DFT results

GGA-PBEsol run on Co in P6_3/mmc, (0001) cleavage through a layer of interstitial H, H sheet density 38.25 nm⁻² (2 per primitive in-plane cell), no net charge, cleaved between atomic layers 1.98 Å apart, then relaxed with H on the surface finished: work function (of the face with H) = 4.92 eV
r²SCAN run on amorphous multicomponent oxide with In, Ga and Zn cations in a mole ratio of 2:1:3, O atom (bonded to 2 Ga and 1 Zn; 3.89 Å from the defect) at an O vacancy holding two H (charge +2; as one H on metal and a hydroxyl; the missing O was bonded to 1 In and 3 Zn; nearest metals Zn at 1.7 Å, Zn at 2.2 Å, Zn at 2.2 Å, In at 2.5 Å and Zn at 3.0 Å) (remark: such values missed their lab check; a learned potential made the glass) finished: quadrupole coupling C_Q of ¹⁷O = 4.76 MHz, field-gradient asymmetry η = 0.46
detailed balance with unit sticking on r²SCAN+rVV10//rev-vdW-DF2 run on SiCl3N(CH3)2(ads) on IrSi(011) (b < a < c setting) with outermost Si layer (remark: the same calculation in rev-vdW-DF2 missed its lab check on binding energies) finished: log10 of the desorption rate constant in s⁻¹ (200 °C) = 5.6, log10 of the desorption rate constant in s⁻¹ (300 °C) = 7.8, log10 of the desorption rate constant in s⁻¹ (400 °C) = 9.4
r²SCAN with a full core hole run on low-density non-crystalline InGaZnO4 (mass density 5.53 g/cm³), O atom (neighbours Ga at 1.89 Å (which has 4 O), Ga at 1.90 Å (4 O), Ga at 1.97 Å (4 O); 3.83 Å from the defect) at an O vacancy (charge +2; the missing O was bonded to 2 In and 1 Ga; nearest metals In at 2.5 Å, Ga at 3.0 Å, In at 3.0 Å, Zn at 3.1 Å and In at 3.3 Å), broadened by 1 eV, energy scale aligned to the experimental peak of ZnO (remark: such values missed their lab check; a learned potential made the glass) finished: onset of the O K-edge absorption (where the cross-section reaches 0.25 Mb) = 533.05 eV, centroid of the O K-edge absorption (over 528 to 548 eV) = 538.47 eV, peak energy of the O K-edge absorption (1st of 2 peaks) = 535.1 eV, peak energy of the O K-edge absorption (2nd of 2 peaks) = 540.3 eV